Simulation summary

BaOsF6 (R-3m); HSE06; atomic volume 15 Å3/atom
Fe3Co3Pd2 (Fmmm); PBEsol (remark: without LO-TO splitting); highest-frequency Γ mode without LO–TO splitting 303 1/cm
PoBiBr (P3m1), +2% axial strain in the [11-20] direction; r2SCAN+rVV10; reciprocal of the direction-averaged inverse hole effective mass 0.893 m₀; median optical transition energy 3.260 eV; strain energy 1.639 meV per atom; σ (uniaxial, tension positive) 0.743 GPa
ZrAgSi2 (P4/nmm); PET-OMat-S (machine-learned potential); heat of formation -0.4 eV atom⁻¹
Sc2CoAlGe (C2/m); HSE06; theoretical band gap 0.0 eV
Fe7Ni (I4/mmm); EAM (force field); atomic volume 12 Å3/atom
Cr3Au5 (Cmmm); HISS (remark: not the ground state); magnetization M 1.7 μ_B/atom
Pb5HgS6 (C2/m), (001)-plane biaxial strain: -0.8%; HSE06; theoretical lowest direct band-gap energy E_dir 1.419 eV; strain energy 0.859 meV per atom; mean biaxial stress (tension positive) -0.623 GPa
Au2InAlSSe3 (P1); PBEsol; electron band mass 0.28 m₀
Dy3Zn3Si2Ge (P-62m); r²SCAN; average DOS within approximately ±0.2 eV of the Fermi level 0.989 states/eV per atom; spin polarization around the Fermi energy -52.49 %; maximum atom-resolved spin moment 4.652 Bohr magnetons
Ta2Cd (I4/mmm); PBEsol (remark: without LO-TO splitting); highest-frequency Γ mode without LO–TO splitting 173 1/cm
YTiZr6 (P-6m2); PBEsol; heat of formation 0.1 eV atom⁻¹
Ru5Pt2Ni (R-3m); r²SCAN; ρ 14.00 g cm⁻³; mean nearest-neighbour distance 2.512 Å; lattice parameter a 4.317 Å; c-axis length 21.04 Å; mean bond length between the Pt site and its 3 nearest neighbours 2.525 Å
WTaSiGe3 (C2); r2SCAN+rVV10 (remark: doubtful: it includes the strain energy of another functional's geometry); heat of formation 0.0 eV atom⁻¹
WTiSn2Se8 (C2/m); revTPSS (remark: doubtful: the average over energy may be far from the value at the Fermi level itself, and can even change the other way); average DOS within approximately ±0.4 eV of the Fermi level 0.493 states/eV per atom
AlMnSb2O8 (Cmmm); HSE06; maximum atom-resolved spin moment 3.792 Bohr magnetons
AsInO3 (Pnma); r²SCAN; reciprocal of the direction-averaged inverse hole effective mass 2.182 m₀; Voigt–Reuss–Hill shear modulus 60.86 GPa; VRH-averaged elastic modulus E 157.0 GPa; ν_H 0.290; longitudinal acoustic velocity (polycrystalline average) 5.724 km/s
Lu4NO3 (Pm-3m); r2SCAN+rVV10; atomic volume 13 Å3/atom
Mg4Sn3GeAs8 (P1); PBEsol; theoretical lowest direct band-gap energy E_dir 0.584 eV
VCuGa2 (P4/mmm); optB88-vdW; heat of formation -0.1 eV atom⁻¹
C7H8S (P21), under 6 GPa; r2SCAN+D3(BJ); atomic volume 8 Å3/atom
Ge10SSeTe8 (C2/m); PBEsol; mean bond length between the Ge site and its 6 nearest neighbours 2.909 Å
Hf2RuPdP2 (Ama2); MACE-MPA-0 (machine-learned potential); polycrystalline transverse sound velocity 1.641 km/s; Debye temperature derived from elastic moduli 212.6 K
Ir2Si (P-62m); AM05; average DOS within approximately ±0.2 eV of the Fermi level 0.890 states/eV per atom